Simulation summary

## tetragonal Ba2RhZnN (No. 123)
r2SCAN+rVV10 results
wavelength (dip in reflectance): 700 nm
reflectance (dip in reflectance): 45 %

## Mn2Rh6B (Fm-3m)
r2SCAN meta-GGA results
wavelength (dip in reflectance): 440 nm
reflectance (dip in reflectance): 58 %